formula	symmetry	functional	remark	mixing energy relative to CuGaSe<sub>2</sub> and CuGaS<sub>2</sub> in the I-42d structure [meV per atom]
monoclinic Cu<sub>2</sub>Ga<sub>2</sub>Se<sub>3</sub>S	C2, monoclinic	vdW-DF3-opt2	doubtful: it includes the strain energy of another functional's geometry	3.652